Simulation summary

- Cu2GaInO4 [P2/m, no. 10], uniaxial strain ε = -2% along [100]: revPBE+D3(BJ) (remark: doubtful: the gap is so narrow that the bands may be inverted) harmonic average of the effective mass of holes over crystal directions 1.065 m₀
- Cu2InAlO4 [R-3m]: PBEsol (remark: doubtful) harmonic average of the effective mass of holes over crystal directions 2.250 m₀